{"compound": "single Cu adatom on Ga-substituted Al(111) (Ga in 1/4 of the top layer)", "method": "transition-state theory on PBEsol with r2SCAN+rVV10's prefactor", "remark": "not checked against measurements; the adatom is metastable, as it's lower once it enters or rearranges the surface; the added element's arrangement is assumed; the prefactor is assumed, and may be tenfold off; only a scale, as the barrier is under 3 kT", "exchange rate per path with a surface atom at 400 °C [s⁻¹]": 2e+11}